Cu4Hf2Te5S (Cm) was studied in DFT (LDA) (remark: doubtful: it includes the strain energy of another functional's geometry), where its formation energy equals -0.46 eV/atom.
the bismuth niobium oxide BiNbO4 (C2/c) was studied in DFT-PBEsol, where its formation energy equals -2.17 eV/atom.
Within DFT-PBEsol, InAsF6 (R-3) is found to have a formation energy of -2.05 eV/atom.
Within DFT-PBEsol, Pd6SiSb (P4/mmm) is found to have a formation energy of -0.43 eV/atom.
Cd2PbSe2Te (P3m1) was studied in DFT (r2SCAN), where its formation energy equals -0.56 eV/atom.
Within DFT-PBEsol, Sn3Ge2Pb7 (P3m1) is found to have a formation energy of 0.25 eV/atom.
Ag2Cu3NiSn2 (Pm) was studied in DFT (r2SCAN), where its formation energy equals 0.07 eV/atom.
intermetallic ZrTaAg8 (Cmmm) was studied in RPA@r2SCAN, where its formation energy equals 0.11 eV/atom.
Within WC, Sr4As2O (I4mm) (remark: doubtful: it includes the strain energy of another functional's geometry) is found to have a formation energy of -1.65 eV/atom.
Within AM05, intermetallic VFe (P4/nmm) (remark: doubtful: it includes the strain energy of another functional's geometry) is found to have a formation energy of -0.12 eV/atom.
the strontium ruthenium iron oxide Sr3RuFe2O9 (P4/mmm) was studied in DFT-PBEsol (remark: doubtful), where its formation energy equals -2.05 eV/atom.
Within r2SCAN+rVV10, CuGeIn2O5 (P3m1) is found to have a formation energy of -1.19 eV/atom.
intermetallic CoPt3Ni2V3 (Imm2) was studied in DFT-PBEsol, where its formation energy equals 0.04 eV/atom.
Within rVV10, C6H8N2O2S (P21/c) is found to have a formation energy of -0.30 eV/atom.
Within SG4, K3AuS2 (R32) is found to have a formation energy of -0.69 eV/atom.
Ga4P3Sb (I-42m) was studied in DFT (LDA), where its formation energy equals -0.29 eV/atom.